1. tetragonal barium metatitanate (space group P4mm), point defect Ca_Ba, 1 in every 8 substituted: PBEsol substitutional energy 0.30 eV
2. ScOCl (space group Pmmn): r²SCAN+D3(BJ) (remark: doubtful) electron band mass 1.81 m_e
3. monoclinic Rb2ZrCl2I4 (space group C2/m): HSE06 cell volume per atom 40.6 Å3/atom
4. TiRu6Si5 (space group C2/m), neutral Si vacancy (site 3 of 3), 36-atom cell: r2SCAN N(E) within ~0.4 eV of EF 0.209 states/eV per atom
5. triclinic Zr4C2O (space group P-1), point defect N_C, 1 in every 10 substituted: r2SCAN N(E) within ~0.4 eV of EF 0.336 states/eV per atom
6. hexagonal SrAuAs (space group P-6m2), (11-20)-oriented surface, film thickness 4.4 Å: PBEsol surface energy σ 0.87 J/m²
7. YI3, La substituting for Y in a sheet, 1 in 8: PBEsol electron affinity 3.61 eV
8. AgInSe2 (space group Pna21): r2SCAN E_form -0.53 eV per atom; vs lab value: AgInSe2 (I-42d): formation enthalpy = -241.8 kJ/mol
9. RhPtSi (space group F-43m), Al substituting for Pt, 1 in 8: HSE06 N(E) within ~0.4 eV of EF 0.192 states/eV per atom
10. monoclinic HfZrCoSi2 (space group C2/m), point defect Co_Hf^{0}, 30 atoms/cell: r2SCAN spin polarization P close to the Fermi level -3.14 %, net magnetic moment of the simulation cell (spin only) 5.988 μB, maximum local spin moment 1.733 μB
11. trigonal Hg2ZnSe3 (space group P3m1): r²SCAN+D3(BJ)-ATM computed E_LUMO − E_HOMO 0.000 eV
12. orthorhombic Pt3Sb2 (space group Ibam), (010)-oriented surface, film thickness 11.0 Å: r²SCAN+D3(BJ) N(E) within ~0.2 eV of EF 0.421 states/eV per atom
13. triclinic Pb2Cd2SSe3 (space group P1), point defect Vac_Se^{0} (site 1 of 3), 32 atoms/cell: HSE06 average outward displacement of the defect's nearest neighbors -0.555 Å, maximum displacement of a host atom from its unrelaxed position 0.711 Å
14. triclinic AuAsS4 (space group P-1), point defect Vac_S^{0} (site 2 of 4), relative to the pure elements, supercell of 36 atoms: rVV10 formation energy E_f 1.01 eV
15. triclinic ZrReSe4 (space group P-1), point defect Vac_Re^{0}, relative to the pure elements, supercell of 36 atoms: rVV10 formation energy E_f 2.21 eV
16. orthorhombic Gd3Pd3CdSn2 (space group Amm2): r2SCAN magnetization M 2.45 μ_B/atom
17. rhombohedral Ta2V3W (space group R-3m), neutral vanadium-on-W antisite, relative to the pure elements, supercell of 24 atoms: r2SCAN formation energy E_f 0.30 eV
18. Mn3Ga2Al2, (100) film, about 8 Å thick (on the ordered crystal's own axes), with In for the outermost Al: HISS N(E) within ~0.2 eV of EF 0.387 states/eV per atom, spin polarization P close to the Fermi level -24.23 %, maximum local spin moment 4.007 μB
19. hexagonal BaCdOS (space group P63mc): HSE06 computed Eg (direct) 3.043 eV
20. rhombohedral TiMo4 (space group R-3m): rev-vdW-DF2 (remark: doubtful: it includes the strain energy of another functional's geometry) E_form -0.14 eV per atom
21. CsOsF6 (space group R-3m): mBEEF maximum local spin moment 2.269 μB
22. orthorhombic CaMg2Rh (space group Pnma): PBEsol N(E) within ~0.4 eV of EF 0.483 states/eV per atom
23. Zr6AlAs2, (10-10) thin film, around 13 Å in thickness, indices relative to the ordered structure's axes, outermost Zr exchanged for Sc: HISS N(E) within ~0.2 eV of EF 0.488 states/eV per atom
24. trigonal Sn5Ge7 (space group P3m1), point defect Vac_Ge^{0} (site 2 of 7), 36 atoms/cell: r2SCAN (remark: doubtful) net magnetic moment of the simulation cell (spin only) 0.222 μB, maximum local spin moment 0.027 μB
25. trigonal Ga3AlP4 (space group P3m1), point defect Pb_Al (site 1 of 2), 1 in every 6 substituted: r2SCAN (remark: doubtful) net magnetic moment of the simulation cell (spin only) 0.125 μB, maximum local spin moment 0.015 μB
26. rhombohedral InScO3 (space group R3m), (11-20)-oriented surface, film thickness 6.8 Å: PBEsol surface energy σ 1.00 J/m²
27. cubic Be3HgTe4 (space group P-43m): WC electron band mass 0.15 m_e
28. RuAl2 (space group I4/mmm), Rh substituting for Al, 1 in 18: r2SCAN substitutional energy 0.68 eV
29. tetragonal Au4Ag5 (space group I4/mmm): r2SCAN N(E) within ~0.2 eV of EF 0.261 states/eV per atom
30. RaCrS2, (001) thin film, around 9 Å in thickness, indices relative to the ordered structure's axes, outermost S exchanged for Se: PBEsol N(E) within ~0.2 eV of EF 0.146 states/eV per atom, spin polarization P close to the Fermi level 70.95 %, maximum local spin moment 3.321 μB
31. monoclinic Ta4WTe10 (space group Cm): HSE06 N(E) within ~0.4 eV of EF 0.490 states/eV per atom
32. triclinic TlGeF2Br (space group P-1), point defect Vac_Tl^{0}, 30 atoms/cell: r2SCAN net magnetic moment of the simulation cell (spin only) 1 μB, maximum local spin moment 0.187 μB